| Compound | Space group | Theory | DOS near E_F (about ±0.2 eV) [states/eV per atom] |
|---|---|---|---|
| MgCdCu2Te4 | I-4m2 | r2SCAN meta-GGA | 0.547 |
| orthorhombic VPt3 | Pmmn, orthorhombic | HSEsol | 0.450 |